Calculated properties

oxygen at the Σ5 [001](310) symmetrical tilt grain boundary in fcc aluminum, interstitial occupancy, solute areal density of 3.96×10¹⁴ cm⁻²
functional: r2SCAN
minimum O-Al internuclear distance: 1.87 angstrom
increase in normal expansion over the pure, solute-free grain boundary: 0.26 angstrom

tetragonal copper dialuminide [I4/mcm], substitutional-interstitial Si-O pair (Si on the Cu site), θ-type cell of 96 sites, r = 5.62 Å, zero common host neighbours, 4 Al around O
functional: r2SCAN
shortest oxygen-aluminum distance: 1.92 angstrom